Calculated properties

| Formula | Space group | Case | Theory | Remark | Formation enthalpy [eV] |
|---|---|---|---|---|---|
| In6GaP4As3 | P1 | neutral In-on-P antisite (site 3 of 4), 28-atom cell, from the pure elements | MACE-MPA-0+D3(BJ) (machine-learned potential) | - | 1.70 |
| TeBr4 | C2/c | neutral Br vacancy (2-fold site), 30-atom cell, Te-rich | HSE06+D3(BJ) | doubtful: it includes the strain energy of another functional's geometry | 1.08 |
| Ta2WV3C6 | #12 | neutral tantalum on the vanadium site (site 2 of 2), 24-atom supercell, referenced to the pure elements | PET-OMAD-S (machine-learned potential) | - | -0.23 |
| Hf2Zr4TiN7 | #8 | neutral vacancy on the zirconium sublattice (site 4 of 4), 42-atom supercell, referenced to the pure elements | DFT-PBEsol | - | 3.22 |